Calculated properties

The (11-20) surface of Ti2SeS (space group P-6m2) (8.2 Å film) was studied in r²SCAN, where its surface energy σ equals 1.11 J/m². Within GGA-PBE, a (110)-oriented surface of tetragonal NbHfCN (space group No. 123) (6.7 Å thick) is found to have a surface energy σ of 1.48 J/m². Within WC, the (100) surface of GeSiO4 (space group Cmmm) (6.1 Å film) (remark: doubtful: it includes the strain energy of another functional's geometry) is found to have a surface energy σ of 1.16 J/m². Within r²SCAN, a (110)-oriented surface of cubic intermetallic YHg (space group No. 221) (13.0 Å thick) is found to have a surface energy σ of 1.00 J/m².